Computed values

## the gas-phase ion-pair formation e⁻ + TMDSO → (CH3)2SiHOSiH(CH2)CH3⁺ (rearranged) + H⁻ + e⁻, parent molecule: 1,1,3,3-tetramethyldisiloxane
r²SCAN-D4//ωB97X-D3(BJ) results
remark: not checked against measurements
thermochemical onset at 0 K: 9.07 eV

## the gas-phase dissociative ionization e⁻ + Mo(NtBu)F → MoF + NtBu⁺ (rearranged) + 2 e⁻
r²SCAN-D4//ωB97X-D3(BJ) results
remark: not checked against measurements
thermochemical onset at 0 K: 10.61 eV

## gas-phase dissociative electron attachment e⁻ + AlMe(vinyl) → Al(vinyl) + CH3⁻
B2GP-PLYP-D3(BJ)//ωB97X-D3(BJ) results
remark: not checked against measurements
thermochemical onset at 0 K: 1.89 eV

## the gas-phase dissociative ionization e⁻ + InMe(tBu) → InMe + tBu⁺ + 2 e⁻
PBE0-D3(BJ)//ωB97X-D3(BJ) results
remark: not checked against measurements
thermochemical onset at 0 K: 7.35 eV